Calculated properties

| crystal | system | theory | remark | greatest height of the film's O beyond its outermost cations [Å] |
|---|---|---|---|---|
| a shorted capacitor of polar (Pca21) Hf0.5Zr0.5O2 (111) between Pt(111) electrodes | 6 cation planes thick, ordered alloy, fcc Pt strained to fit the film, abrupt single-domain model, polarization counted from cubic fluorite, with 1/2 O removed and 1/2 N added for each outermost cation at its top interface, polarized away from the top interface, at the interface that the polarization points away from | r2SCAN+rVV10 | not checked against measurements | 0.52 |
| a shorted capacitor of polar (Pca21) Hf0.5Zr0.5O2 (001) between O-ended RuO2(100) electrodes | 8 cation planes thick, ordered alloy, rutile RuO2 strained to fit the film, abrupt single-domain model, polarization counted from cubic fluorite, with 1/2 O removed and 1/2 F added for each outermost cation at its top interface, polarized away from the top interface, at the interface that the polarization points away from | r2SCAN+rVV10 | not checked against measurements; the film reconstructed here | 1.29 |
| polar Pca2_1 ZrO2(111) slab between the (0001) faces of two ruthenium electrodes shorted together | 6 cation planes thick, hcp Ru strained to fit the film, abrupt single-domain model, polarization counted from cubic fluorite, with 1/2 F added for each outermost cation at its top interface, polarized toward the top interface, at the interface that the polarization points toward | r2SCAN+rVV10 | not checked against measurements; the film became distorted at an interface; the film reconstructed here | 0.98 |